First-principles data

| Formula | Symmetry | Functional | Atomic volume [Å^3/atom] |
|---|---|---|---|
| YSc2Te3 | P63/mmc, No. 194 | r2SCAN meta-GGA | 26.8 |